Calculated properties

intermetallic Fe2Pt2Ni5, (100)-oriented film, slab thickness of about 12 Å, indexed in the ordered cell, Ni atoms nearest the surface replaced with Co / DFT-r2SCAN / magnetic moment: 1.4 μB/atom
HfFeIr2Co2Ga2 in P-4m2, neutral hafnium vacancy, 32-atom supercell, elemental reference states / DFT-PBEsol / formation energy: 3.9 eV
Ge2SbTe4 in P-1, chlorine-for-tellurium substitution (5-fold site), 1 in every 20 substituted / DFT-PBEsol / lattice constant a: 4.057 Å / lattice constant b: 7.103 Å / lattice constant c: 8.208 Å / mean distance from the doped site to its 5 nearest neighbours: 3.052 Å / change in volume per atom: 0.442 %
2H-chromium disulfide, neutral chromium vacancy, 24-atom supercell, Cr-rich conditions / rVV10 (remark: doubtful) / formation energy: 4.6 eV
TiSi3C4 in Cm, (010) surface, 6.3 Å film / HSEsol / calculated smallest direct gap: 2.078 eV
SnZrCl6 (tin zirconium chloride) in R-3, neutral tin vacancy, 32-atom supercell, elemental reference states / DFT-r2SCAN (remark: doubtful: it includes the strain energy of another functional's geometry) / formation energy: 3.3 eV
CrTaC2 (chromium tantalum carbide) in P4/mmm, (110) slab, 4.3 Å slab / HISS (remark: doubtful: it includes the strain energy of another functional's geometry) / surface energy: 2.2 J/m2
FeSi-type cobalt monosilicide, beryllium-for-silicon substitution, dopant: Be, 25% / DFT-PBEsol (remark: doubtful: the moment doesn't fit the electron count, so bands are partly filled on this k-mesh) / net spin moment of the cell: 1.759 μB / largest spin moment on one atom: 0.482 μB